Simulation summary

O vacancy near the a-Al2O3/ZnO(11-20) interface, site in the amorphous Al2O3 film, 3.1 Å off interface 1, CN = 4 (Al); TASK (remark: one site in one model; shallow levels aren't counted; a lower structure may be missing); stable charge state for EF from EV to EC in ZnO: 2 e